First-principles data

crystal  case  functional  remark  coverage-induced shift of the transition-state energy from its clean-surface value, both relative to the gas phase [eV]
the reaction Ru(dmbd)(CO)3* + O* → Ru(dmbd)(CO)2* + CO2* on Ru(10-15) precovered with 5.9 O per nm²  1.69 nm² cell, dmbd: 2,3-dimethylbutadiene  optB88-vdW//rev-vdW-DF2  the same calculation in rev-vdW-DF2 missed its lab check on clean surfaces' barriers; the layer rearranges into a higher form than its reference, and a lower one may exist; the search may have missed a lower arrangement of the layer; the clean surface was searched harder than the layer; it binds differently on the clean surface; the clean surface's cell may differ in width; the clean surface's value is doubtful  2.04
H transfer from adsorbed CH3CH2OH to the surface, leaving adsorbed CH3CH2O, on Rh(111) already bearing 1.9 MeCp ligands per square nanometer  cell cross-section 1.57 nm^2  r2SCAN+rVV10//rev-vdW-DF2  the same calculation in rev-vdW-DF2 missed its lab check on clean surfaces' barriers; the slab's lower magnetic state isn't used; it binds differently on the clean surface; the clean surface's cell may differ in width  -0.03
the reaction MoO2Br2* + Al* → MoO2Br* + AlBr* on Mo(321) precovered with 5.4 Al per nm²  1.11 nm² cell  RPBE//rev-vdW-DF2  -  1.46